[HSE] Pt2CuIn4 (R-3m, No. 166), (11-20) slab, film 6.4 angstroms in thickness: electronic density of states near the Fermi level (within about 0.2 eV) = 0.418 states/eV per atom
[GGA-PBEsol] Ni2Cu13 (P-1, No. 2), (100) slab, film 8.1 angstroms in thickness: electronic density of states near the Fermi level (within about 0.2 eV) = 0.465 states/eV per atom
[DFT-LDA] PdNi5 (P-3m1, No. 164), (10-10) slab, film 6.6 angstroms in thickness: electronic density of states near the Fermi level (within about 0.2 eV) = 1.850 states/eV per atom, spin polarization around the Fermi energy = -75.99 %, highest spin moment of any atom = 0.814 Bohr magnetons
[GGA-PBEsol] L21 GdAu2In, (110) slab, film 9.8 angstroms in thickness: electronic density of states near the Fermi level (within about 0.2 eV) = 0.746 states/eV per atom, spin polarization around the Fermi energy = -25.73 %, highest spin moment of any atom = 6.962 Bohr magnetons
[r²SCAN] ScAu5 (C2/m, No. 12), (010) slab, film 4.1 angstroms in thickness: electronic density of states near the Fermi level (within about 0.2 eV) = 0.494 states/eV per atom
[r2SCAN+SOC] VPt4 (I4/m), (110) surface, 8.7 Å film: electronic density of states near the Fermi level (within about 0.2 eV) = 1.098 states/eV per atom
[r2SCAN+SOC] Ba2La4As3N2 (I4/mmm, No. 139), (101) slab, film 14.3 angstroms in thickness: electronic density of states near the Fermi level (within about 0.2 eV) = 0.326 states/eV per atom
[HSE] PtNi2B (Cmcm): electronic density of states near the Fermi level (within about 0.2 eV) = 0.310 states/eV per atom